[HSE06 (with r2SCAN's spin-orbit coupling added)] SrBi2O6 (space group P-31m), gap: HSE06, wavelength: 589, thickness: 500: computed band gap with spin-orbit coupling = 2.83 eV, computed excess of the least direct gap over the band gap with spin-orbit coupling = 0.13 eV; vs experimental value: optical gap 2.0 eV (diffuse reflectance)